First-principles data

single adatom of Ru at a step of type A (square microfacet) on Ru(0001), its edge row having Mn in every third site by r2SCAN+rVV10 (remark: this method missed its lab check on barriers; the added element's arrangement is assumed) → upper-terrace diffusion barrier (hopping) 0.606 eV, diffusion barrier for hopping along the lower step edge 1.260 eV, activation energy for hopping down over the step edge, starting at the upper edge 0.890 eV, EES (hopping), descent saddle relative to terrace saddle 0.572 eV
gaseous 2-C4F6, name: hexafluoro-2-butyne by binary-encounter-Bethe (BEB) theory on G0W0 levels//ωB97X-D3(BJ) (remark: this method missed its lab check) → peak total electron-impact ionisation cross-section 12.7 Å²
baddeleyite-type HfO2, Os-on-Hf substitution (OsHf), spin-1 center in the +2 charge state, symmetry close to C1 by DD-PBE0 on HSE06 geometries → total net spin on hafnium atoms 0.02 electrons, total net spin on oxygen atoms 0.64 electrons, total net spin on osmium atoms 1.34 electrons
In-Ga-O in the amorphous phase (In:Ga at. ratio 3:1), O atom (of those within 4 Å) whose 1s level changes most at an O vacancy holding one H (charge -1; with two electrons trapped on metals) by LAK on r2SCAN geometries (remark: such values missed their lab check; a learned potential made the glass; most sites may ionize in a larger cell; some sites aren't minima in HSE06; some sites include a lasting rearrangement of the glass; most sites are probably less stable than at charge +1) → average absolute ¹⁷O quadrupole coupling constant C_Q for the 3 sites where O is bonded to 3 In and 1 Ga 1.90 MHz